Calculations on PtTe (0001) [R-3m] on a BN (0001) [P63/mmc] substrate with r2SCAN+rVV10 yield a shortest distance across of 3.59 Å and an interface dipole of 0.268 eV. Calculations on In (110) [I4/mmm] on a ZrS3 (001) [P21/m] substrate with r2SCAN+rVV10 yield a shortest distance across of 2.59 Å and an interface dipole of -0.973 eV. With r2SCAN+rVV10, we obtain for P63/mmc Co(10-11) on P42/mnm MgF2(100) a shortest distance across of 2.07 Å and an interface dipole of -0.289 eV. Calculations on P63/mcm Ta5N6(10-10) on Ia-3 In2O3(100) with r2SCAN+rVV10 yield a shortest distance across of 1.94 Å. With r2SCAN+rVV10, we obtain for YGe3 (021) [Cmcm] on a MoO3 (100) [Pnma] substrate a shortest distance across of 1.85 Å and an interface dipole of -2.02 eV. With r2SCAN+rVV10, we obtain for TiC (100) [Fm-3m] on a MgO (100) [Fm-3m] substrate a shortest distance across of 2.25 Å and an interface dipole of 1.54 eV. Calculations on ScB12 (100) [Fm-3m] on a 4H SiC (11-20) substrate with r2SCAN+rVV10 yield a shortest distance across of 1.58 Å and an interface dipole of -0.0745 eV. Calculations on Au (111) [Fm-3m] on a MgCl2 (0001) [P-3m1] substrate with r2SCAN+rVV10 yield a shortest distance across of 3.27 Å and an interface dipole of 0.626 eV. Calculations on I41/amd Mo2N(001) on Pm-3m SrTiO3(100) with r2SCAN+rVV10 yield a shortest distance across of 2.04 Å and an interface dipole of -0.336 eV. Calculations on Ti (0001) [P63/mmc] on a CeO2 (111) [Fm-3m] substrate with r2SCAN+rVV10 yield a shortest distance across of 1.98 Å and an interface dipole of 0.303 eV. With r2SCAN+rVV10, we obtain for TaN (10-11) [P-62m] on a BeSe (110) [F-43m] substrate a shortest distance across of 1.62 Å and an interface dipole of -0.197 eV. Calculations on BaO (100) [Fm-3m] on a LaAlO3 (01-12) [R-3c] substrate with r2SCAN+rVV10 yield a shortest distance across of 2.43 Å. With r2SCAN+rVV10, we obtain for Al (111) [Fm-3m] on a ZnTe (110) [F-43m] substrate a shortest distance across of 2.55 Å and an interface dipole of -0.286 eV. With r2SCAN+rVV10, we obtain for NbN (10-10) [P-6m2] on a Na2Te (110) [Fm-3m] substrate a shortest distance across of 2.13 Å and an interface dipole of 2.15 eV.